{"compound": "α-cristobalite SiO2(101) with a single-silanol surface concentration of 4.9 × 10¹⁴ cm⁻²", "system": "reaction In-O-H* + SiCl4 → In-O-SiCl3* + HCl (next cycle's ligand exchange; following O-H* + InMe3 → O-InMe2* + CH4 and then O-InMe2* + H2O → O-InMe(OH)* + CH4 and then O-InMe(OH)* + H2O → O-In(OH)2* + CH4; the grafted In is bonded to one O and one OH of the surface), 1.63 nm² surface cell", "method": "r2SCAN+rVV10", "remark": "other bonds change too; the starting surface has a lower form", "calculated E_gap (thin slab, incl. surface states, after reaction, any gas product removed) [eV]": 5.14}
{"compound": "(10-10) surface of GaN with one OH bonded to each outermost gallium atom and one H to each outermost nitrogen atom", "system": "etch step *Ga + *NH + HF(g) + NH3(g) → *Ga-F + *NH-H + NH3(g) (HF splitting its H-F bond over Ga and NH, with NH3 as the proton's relay), 0.99 nm² supercell", "method": "HSE06-D3(BJ)//r2SCAN+rVV10", "calculated E_g of the thin slab before reaction, surface states included [eV]": 3.84, "vacuum-aligned HOMO level of the starting slab [eV]": -7.14, "lowest unoccupied level of the slab relative to the vacuum level before reaction [eV]": -3.30}
{"compound": "β-Si3N4(10-10) with surface group densities of 4.5 nm⁻² for NH2 and 4.5 nm⁻² for NH", "system": "etch step (*N)3SiF + H2O(g) → (*N)2SiF(OH) + *NH (H2O breaking the Si-N back bond), 1.32 nm² supercell", "method": "HSE06-D3(BJ)//r2SCAN+rVV10", "calculated E_g of the thin slab before reaction, surface states included [eV]": 4.85, "vacuum-aligned HOMO level of the starting slab [eV]": -5.67, "lowest unoccupied level of the slab relative to the vacuum level before reaction [eV]": -0.82}
{"compound": "(100) silicon with a 2×1 dimer reconstruction and every dimer atom singly H-terminated", "system": "etch step (*Si)2(*SiH)SiH + H2O2(g) → (*Si)(*SiH)SiH(OH) + *Si(OH) (H2O2 breaking the Si-Si back bond; doped with P; P in place of a subsurface Si, two bonds from the site), 1.18 nm² supercell", "method": "HSE06-D3(BJ)//r2SCAN+rVV10", "remark": "a state is metallic, and so sensitive to the k-mesh; its electronic state is in doubt; its k-points omit Γ, so the gap may be too wide", "calculated E_g of the thin slab before reaction, surface states included [eV]": 0.00}
{"compound": "pristine (001) facet of monoclinic-phase ZrO2", "system": "etch step *ZrBr + HBr(g) → *ZrBr-Br + H (on 1 O), where Br is shared with Zr (HBr splitting its H-Br bond; once the site has reacted with 1 HBr), 1.07 nm² supercell", "method": "HSE06-D3(BJ)//r2SCAN+rVV10", "remark": "the saddle may be that of another motion; the surface is metastable, as it has a lower form", "calculated band gap of the thin slab at the transition state, including surface states [eV]": 4.70}
{"compound": "(100) germanium with a 2×1 dimer reconstruction and every dimer atom singly H-terminated", "system": "etch step F2(g) → 2 F (together on a further Ge), with the surface's Ge-Ge parted (the first reaction of F2 near the Ge-Ge dimer bond of (*Ge)2(*GeH)GeF), 1.28 nm² supercell", "method": "HSE06-D3(BJ)//r2SCAN+rVV10", "remark": "its k-points omit Γ, so the gap may be too wide", "calculated E_g of the thin slab before reaction, surface states included [eV]": 1.75, "vacuum-aligned HOMO level of the starting slab [eV]": -5.41, "lowest unoccupied level of the slab relative to the vacuum level before reaction [eV]": -3.66, "calculated HOMO–LUMO gap of the thin slab with the reaction products adsorbed, including surface states [eV]": 0.61}
{"compound": "pristine wurtzite ZnO(10-10)", "system": "etch step SOCl2(g) → Cl (on 2 Zn) + SOCl (on 1 O and 1 Zn), with the surface's Zn-O formed, and Zn-O parted (SOCl2 breaking its S-Cl bond), 1.34 nm² supercell", "method": "HSE06-D3(BJ)//r2SCAN+rVV10", "remark": "a lower product lies off this path", "calculated HOMO–LUMO gap of the thin slab with the reaction products adsorbed, including surface states [eV]": 2.57}